{"compound": "monoclinic MgSiO3 (magnesium metasilicate)", "space_group": "P21/m", "observed": "MgSiO3 (I): formation enthalpy -1548.9 kJ/mol (298.15 K, HF solution calorimetry)", "method": "RPA@r²SCAN", "formation energy [eV/atom]": -3.07}
{"compound": "kesterite Ag2ZnSiS4", "system": "uniaxial strain ε = +1.6% along [110]", "method": "GGA-PBEsol", "remark": "without LO-TO splitting", "highest zone-center phonon [cm-1]": 487}
{"compound": "orthorhombic barium magnesium oxide (BaMg2O3)", "space_group": "Immm", "system": "at 4 GPa", "method": "HSE", "calculated band gap [eV]": 4.74}
{"compound": "tetragonal BSi2P", "space_group": "I-42d", "system": "at 12 GPa", "method": "LDA", "remark": "doubtful: the gap is so narrow that the bands may be crossed or inverted", "calculated band gap [eV]": 0.13}
{"compound": "trigonal cadmium zinc telluride (Cd7ZnTe8)", "space_group": "P3m1", "method": "GGA-PBEsol", "hole mass (harmonic mean over directions) [m_e]": 0.175, "shear modulus (Hill average) [GPa]": 14.34, "Young's modulus (Hill average) [GPa]": 38.61, "elastic constant C11 [GPa]": 61.24, "elastic constant C12 [GPa]": 33.80}
{"compound": "InGaSSe2", "space_group": "Cc", "method": "vdW-DF3-opt1", "energy of mixing from Ga2SSe2 and In2SSe2 in the Imm2 structure [meV/atom]": -1.963}
{"compound": "orthorhombic strontium tin sulfide (SrSnS3)", "space_group": "Pnma", "method": "GGA-PBEsol", "remark": "doubtful", "static dielectric constant": 30.7}
{"compound": "orthorhombic ZnCd3SeTe3", "space_group": "Pmm2", "method": "GW (G0W0 from r²SCAN)", "calculated smallest direct gap [eV]": 1.541}
{"compound": "tetragonal Ag2ZnSiTe4", "space_group": "I-42m", "method": "r²SCAN+D3(BJ)-ATM", "electron effective mass [m_e]": 0.09}
{"compound": "cubic intermetallic WIrTiAl", "space_group": "F-43m", "method": "HSE", "formation energy [eV/atom]": -0.32}
{"compound": "cubic beryllium mercury telluride (Be3HgTe4)", "space_group": "P-43m", "method": "r²SCAN", "birefringence (extraordinary less ordinary index)": 0.000}
{"compound": "InAlP2", "space_group": "P-4m2", "system": "-3% biaxial strain in the (100) plane", "method": "GGA-PBEsol", "remark": "doubtful", "static dielectric constant": 11.9}